Task: estimate the r2SCAN+rVV10 with HSE06 band edges result for Fm3̄m CaSe(100) with a F4̄3m LiAlSi(100) overlayer.
Answer: valence offset (film less substrate) 2.22 eV and conduction offset (film less substrate) -0.166 eV

Q: What does r2SCAN+rVV10 with HSE06 band edges give for R3̄m NaInS₂(101̄4) with a P6₃/m Si₃N₄(101̄0) overlayer?
A: The valence offset (film less substrate) is -0.648 eV and the conduction offset (film less substrate) is 2.34 eV.